amorphous Ga-Zn-O with Ga:Zn = 1:5, Zn atom (bonded to 4 O at 1.94 to 2.06 Å) (the lower in coupling of 2 such), quenched, defect-free, sample ID 4 | LAK on r²SCAN geometries (remark: such values missed their lab check; a learned potential made the glass; the sign means little, as η is near 1) | ⁶⁷Zn quadrupolar coupling constant C_Q -17.3 MHz
amorphous In-Zn-O with In:Zn = 1:2, Zn atom (bonded to 4 O; 2.54 Å from the defect) at interstitial H (charge -1; as a hydroxyl; nearest metals Zn at 2.5 Å, Zn at 2.7 Å, In at 2.8 Å, Zn at 2.8 Å and In at 3.1 Å) | LAK on r²SCAN geometries (remark: such values missed their lab check; a learned potential made the glass; it may ionize in a larger cell; metals trap two of the electrons, and in HSE06 such forms are almost never as stable as charge +1; includes a lasting rearrangement of the glass) | ⁶⁷Zn quadrupolar coupling constant C_Q 13.9 MHz
amorphous Ga-Zn oxide (Ga:Zn = 1:2), Zn atom (bonded to 4 O; to 3 O without the defect; 2.57 Å from the defect) at interstitial H (charge -1; as a hydroxyl; nearest metals Zn at 2.4 Å, Zn at 2.6 Å, Zn at 2.6 Å, Zn at 2.6 Å and Zn at 2.7 Å) | r2SCAN meta-GGA (remark: such values missed their lab check; a learned potential made the glass; metals trap two of the electrons, and in HSE06 such forms are almost never as stable as charge +1; includes a lasting rearrangement of the glass) | ⁶⁷Zn quadrupolar coupling constant C_Q -29.1 MHz | asymmetry parameter η of the electric field gradient tensor 0.70
amorphous Ga-Zn-O with Ga:Zn = 1:1, Zn atom (bonded to 4 O and 1 H; to 4 O without the defect; 1.79 Å from the defect) at an O vacancy holding one H (charge +1; as H on metal; the missing O was bonded to 1 Ga and 3 Zn; nearest metals Zn at 2.0 Å, Zn at 2.0 Å, Ga at 2.1 Å, Zn at 2.1 Å and Ga at 3.2 Å) | HSE06 on r²SCAN geometries (remark: such values missed their lab check; a learned potential made the glass) | ⁶⁷Zn quadrupolar coupling constant C_Q -16.7 MHz